DFT results

Calculations on the L12 Al3Sc(111) / 1 atomic plane of rock-salt TiN(001) / L12 Al3Sc(111) junction (bottom electrode first and aligned with the top one, 3:10:3 matched surface cells, up to 2.3% strain, close-packed rows parallel) with DFT-r2SCAN (remark: an idealized interface) yield a layer spacing where TiN meets the upper Al3Sc slab of 2.58 Å, a min. N-Al interatomic distance, TiN/Al3Sc (top interface) of 2.01 Å, a min. N-Sc interatomic distance, TiN/Al3Sc (top interface) of 2.20 Å, a min. Ti-Al interatomic distance, TiN/Al3Sc (top interface) of 2.71 Å and a min. Ti-Sc interatomic distance, TiN/Al3Sc (top interface) of 3.12 Å.

With ωB97X-D3(BJ), we obtain for gaseous NiBr2⁻ (doublet, anion of: nickel dibromide) a harmonic vibrational frequency of mode 1 of 4 (ascending order) of 72 cm-1, a harmonic vibrational frequency of mode 2 of 4 (ascending order) of 87 cm-1, a harmonic vibrational frequency of mode 3 of 4 (ascending order) of 177 cm-1 and a harmonic vibrational frequency of mode 4 of 4 (ascending order) of 327 cm-1.

With DFT-PBEsol, we obtain for Ga on B's site next to a vacancy of B in BN [F-43m] (in the lowest form on its migration path) (remark: not checked against measurements) a V_rel (q = -3, EF = VBM) of 12.8 Å³ and a relaxation volume for q = -3, EF at the CBM of 11.5 Å³.

Calculations on the (111) APB in cubic AuCu3 [Pm-3m] (one half-crystal displaced by 1/2[1-10] relative to the other) with PBEsol on r²SCAN geometries (remark: the same calculation in r2SCAN missed its lab check) yield a planar fault energy of 101 mJ/m².

With harmonic transition-state theory on RPBE//rev-vdW-DF2, we obtain for the surface step TiI2* + H* → TiI* + HI* on γ-TiAl(110) terminated by Al (remark: only an estimate, as no saddle converged) a base-10 logarithm of the per-site reverse rate constant in s⁻¹ at 300 °C and unit coverages of 13.0.

Calculations on a C atom (in C3H6O2; bonded to 3 H and C) of reacted EtCOOH (inserted into a surface Si-Si bond) on Si(100)-(2×1), with one Cl on each dimer atom (coverage 0.85 per nm²) with r²SCAN+rVV10 (remark: other products may be lower) yield a r(C-H) of 1.09 Å, a r(C-C) of 1.53 Å and a height along the surface normal, measured from the adsorbate-free slab's topmost heavy atom of 1.8 Å.

Calculations on an O atom (bonded to 3 In and 1 Zn at 2.04 to 2.16 Å) in InGaZnO4 (amorphous, low density, 5.24 g/cm³) (no defects, quench #4) with HSE06 on r²SCAN geometries (remark: such values missed their lab check; a learned potential made the glass) yield a ¹⁷O QCC (C_Q) of -0.98 MHz.

Calculations on H3PO4-assisted hydrolysis of the Si–O bond in the SiO2 cluster model Si(OSiH3)2(OH)-OSiH3 in aqueous solution (associative pathway, 3 additional explicit waters, etchant concentration 1 mol/L) with PBE0-D3(BJ)/SMD//B3LYP-D4 (remark: this method missed its lab check) yield a Gibbs energy of activation at 25 °C taken as the largest increase from the reactants or any preceding minimum of 67.0 kJ/mol and a log10 k (Eyring, per bond, k in s⁻¹, 25 °C, 1 M etchant) of 1.1.